Computed values

* BC<sub>2</sub>Li<sub>4</sub>MgNaO<sub>9</sub> (space group #6), NSP calculation: HSE06 calculated VBM–CBM gap 6.13 eV